Co_4 on the α-cristobalite SiO₂(101) surface, surface Cl concentration 4.9 nm⁻², best structure from the search, no reaction with the substrate by r2SCAN+rVV10 (remark: this method missed its lab check; an atom lies within the surface; may include a change of the surface itself; includes the cost of raising sunken adatoms to the surface; a lower flat form between the capping groups may have been missed; a much lower form may have been missed; rests on an intact structure that is metastable against reacting with the surface; the flat form may be barely stable, or a saddle) -> binding energy per atom against isolated adatoms (positive if bound) 1.31 eV, energy to detach one atom as an isolated adatom 2.13 eV
a 2-atom Nb cluster on TiN(111), with a full layer of NH in the places of the next N, lowest form found, unreacted with the surface by r2SCAN+rVV10 (remark: this method missed its lab check; rests on an intact structure that is metastable against reacting with the surface; an idealized termination) -> binding energy per atom against isolated adatoms (positive if bound) 0.26 eV, energy to detach one atom as an isolated adatom 0.52 eV, energy per atom relative to the bulk metal 2.10 eV, binding energy per atom against free atoms (positive if bound) 4.67 eV